## NaCo3F8 in P-1
r2SCAN+U results
D_calc: 4.07 g/cm3

## MnLi₂N₃ in Cmc2₁, no. 36
r2SCAN meta-GGA results
formation enthalpy: -0.21 eV per atom

## V₃MgO₆ in P1, no. 1
r2SCAN+U results
computed band gap: 0.49 eV

## Li₃KI₄ in I4̄2m, no. 121
r2SCAN meta-GGA results
magnetic moment: 0.00 μ_B/atom

## TaInBa₂O₆ in P4/mmm, no. 123
r2SCAN+rVV10 results
D_calc: 7.75 g/cm3
cohesive energy Ec: 6.24 eV per atom

## CsLu2AuO4 in P-6m2
HSE06 hybrid DFT results
formation enthalpy: -2.47 eV per atom

## Sm₂C₃N₆ in C2/m, no. 12
r2SCAN meta-GGA results
D_calc: 4.67 g/cm3
signed distance to the hull of all other phases (positive above): -274 meV per atom

## KNaThF6 in P-3
r2SCAN+rVV10 results
magnetic moment: 0.00 μ_B/atom

## CoCrO₅P in Imma, no. 74
r2SCAN+U results
V/N: 10.9 A^3/atom

## BaGdThAs3 in P3m1, compare: mixture
RPBE results
RPBE equilibrium volume: 30.75 A^3/atom
energy of formation E_f at the RPBE level: -1.324 eV per atom
largest atomic magnetic moment calculated with the RPBE functional: 6.93 μB

## Co₃MnLu₂ in R3̄m, no. 166
r2SCAN meta-GGA results
D_calc: 10.43 g/cm3
cohesive energy Ec: 4.55 eV per atom
total DOS at the Fermi energy: 0.59 per eV per atom

## Y7Te8I5 in Cm
r2SCAN+D4 results
D_calc: 4.97 g/cm3
signed distance to the hull of all other phases (positive above): 18 meV per atom

## CrAsS in P21/c
r2SCAN meta-GGA results
formation enthalpy: -0.59 eV per atom

## AcBi₂O₄Cl in P4/mmm, no. 123
HSE06 hybrid DFT results
computed band gap: 2.06 eV

## scheelite-type ReAgO₄
HSE06 hybrid DFT results
computed band gap: 3.41 eV

## InNa₅S₄ in P2₁2₁2, no. 18
r2SCAN meta-GGA results
formation enthalpy: -1.20 eV per atom